Computed values

Task: estimate the r2SCAN with HSE06 band edges result for tungsten at the tantalum position (W_Ta) in orthorhombic Ta2ZnO6 (crystallographic site 4c, frac. coords. [0, 0.44, 0.25]).
Answer: 0–0 transition energy for hole capture starting from charge state 0 3.75 eV, E_rel (h⁺ capture at q = 0) 0.86 eV, ⟨ħω⟩ (h⁺ capture, initial q = 0) 84 meV, lower bound on the Huang–Rhys factor S for hole capture in charge state 0 10.2, classical NMP hole-capture barrier (initial charge state 0) 2.45 eV and peak emission energy E_em for hole capture at charge 0 (if radiative) 2.90 eV

Q: What does r2SCAN+rVV10 give for F-43m GaAs(100) on I-42d ZnSnP2(100), fit 2 (remark: not checked against measurements)?
A: The valence band offset E_v(GaAs) − E_v(ZnSnP2) is 0.20 eV and the conduction band offset E_c(GaAs) − E_c(ZnSnP2) is -0.17 eV.
As measured, the interface of GaAs with ZnSnP2 has a valence band offset of 0.13 eV (in size, staggered gaps) and a conduction band offset of 0.03 eV (GaAs's edge is the higher, staggered gaps).

Q: What does r²SCAN give for Gd2PtAl4Ge2 (space group I4/mmm)?
A: The electric field gradient V_zz at Pt is 13.0 ×10²¹ V/m² and the asymmetry parameter η of the Pt EFG tensor is 0.06.

Q: What does r²SCAN give for hexagonal AlAuZr (space group P6_3mc)?
A: The electric field gradient V_zz at Au is 7.44 ×10²¹ V/m² and the asymmetry parameter η of the Au EFG tensor is 0.00.

Task: estimate the r2SCAN+rVV10 shifted to the HSE06 gap result for Li2Pb3USe6 (space group C2/m).
Answer: index of refraction at 589 nm approximately perpendicular to the bc-plane 3.04 and n (λ = 589 nm, E at 4° to c) 3.13

Q: What does r2SCAN with HSE06 band edges give for W on Nb's site in Sr2AlNbO6 (space group Fm-3m) (remark: further charges may be stable)?
A: The E(0/+1) - E_VBM is 3.78 eV, the E_CBM - E(0/+1) is 0.74 eV, the E(−1/0) - E_VBM is 4.18 eV and the E_CBM - E(−1/0) is 0.33 eV.

Q: What does r2SCAN+D4 give for α-Li2IrO3 (space group C2/m)?
A: The cell volume per atom is 8.8 Å3/atom.

Q: What does r²SCAN give for monoclinic Ir2Mg3La (space group C2/m)?
A: The electric field gradient V_zz at La is 4.30 ×10²¹ V/m², the asymmetry parameter η of the La EFG tensor is 0.76, the size of the La NMR quadrupolar coupling C_Q is 21.4 MHz and the highest La NQR frequency is 4.30 MHz.